Computed values

The Mg_Si-P_C complex in 4H-carborundum in #186 (most stable configuration of each charge state) was studied in HSE06 hybrid DFT (remark: not checked against measurements), where its (-1/0) charge transition level above the VBM equals 0.92 eV, its pressure coefficient of ε(0/-1) − E_V equals 3 meV/GPa and its pressure coefficient of the depth of the (0/-1) charge transition level below the conduction band edge equals -1 meV/GPa. Within r2SCAN meta-GGA, the V_Hf-H_i complex in monoclinic hafnium dioxide (spin state with total moment 0 μB for defect charge +1 and 1 μB for defect charge 0, metastable form of the defect at charge 0) (remark: this method missed its lab check) is found to have a (0/+1) charge transition level above the VBM of 0.79 eV and a (0/+1) charge transition level below the CBM of 3.80 eV.